Calculated properties

When the initial uptake of SiH2I2 with no inhibitor on bare W(110) versus amorphous Si3N4 with 4.3 NH2 and 4.3 NH per nm² (precursor at 10 Pa) is calculated with transition-state theory on r2SCAN+rVV10 (no better than guessing on published processes) (remark: this method missed its lab check on sticking probabilities; first steps on ideal surfaces, not a film's selectivity; one patch of a glass that a learned potential made; the slab has a lower form; this approach missed its lab check on selectivity; uptake on W(110) may be too high), the log10 of the uptake rate on W(110) over that on Si3N4 (250 °C) is 1.6, the log10 of the uptake rate on W(110) over that on Si3N4 (400 °C) is 2.5 and the log10 of the uptake rate on W(110) over that on Si3N4 (550 °C) is 3.1.